When an O atom (bonded to 1 Ga and 2 Zn; 3.81 Å from the defect) at an O vacancy (charge 0; the missing O was bonded to 2 In and 1 Zn; nearest metals In at 1.7 Å, In at 2.0 Å, Zn at 2.6 Å, Ga at 3.4 Å and Ga at 3.7 Å) in a-InGaZnO4 is calculated with HSE06 on r2SCAN geometries (remark: such values missed their lab check; a learned potential made the glass), the ¹⁷O C_Q is 4.55 MHz.